Calculations on YAu3Zn2 [P-3m1] (pair: Au Zn) with PET-MAD, in a cluster expansion on structures that the potential relaxed and DFT didn't yield an order–disorder temperature T_OD from a cluster expansion (CE) of ML-potential energies of 1200 K, an onset temperature of the fully disordered phase (ML-potential cluster expansion) of 1320 K, an antisite fraction at 1000 K from an MLIP-based cluster expansion of 12.4 % and an ordering energy ΔE_ord (CE trained on ML potential energies) of 58 meV per atom. With PET-MAD, in a cluster expansion on structures that the potential relaxed and DFT didn't, we obtain for Heusler SnHfRu2 [Fm-3m, #225] (pair: Hf Sn) an order–disorder temperature T_OD from a cluster expansion (CE) of ML-potential energies of 3370 K, an onset temperature of the fully disordered phase (ML-potential cluster expansion) of 3710 K, an antisite fraction at 1000 K from an MLIP-based cluster expansion of 0.0 % and an ordering energy ΔE_ord (CE trained on ML potential energies) of 109 meV per atom.